First-principles data

According to MEAM (force field), the (10-10) surface of AlN (film 5.4 angstroms in thickness) has a surface energy of 1.60 J/m2.
According to PET-MAD-S 1.6 (machine-learned potential), the (010) surface of Ta2AsP (Imm2) (5.1 Å film) has a surface energy of 2.76 J/m2.